{"compound": "GaP1−xAsx (x = 0.5)", "space_group": "No. 186", "system": "random solid solution", "method": "r2SCAN", "volume [Å³/atom]": 21.4}